gaseous Cu(nacnac)(py), nacnac: N,N'-dimethyl-2,4-pentanediiminato, py: pyridine | PBE0-D3(BJ) | smallest Cu-N interatomic distance, central atom to ligand 1.910 Å | maximum Cu-N distance between the central atom and its ligands 1.930 Å | intrinsic atomic orbital (IAO) charge of the central Cu atom 0.72 e | atoms-in-molecules (AIM) charge of the central Cu atom 0.65 e